CCSD(T)//ωB97X-D3(BJ) run on dissociative ionization of gaseous SiOBr into SiO + Br⁺ + 2 e⁻ by electron impact (remark: not checked against measurements) finished: thermochemical threshold energy at 0 K = 12.79 eV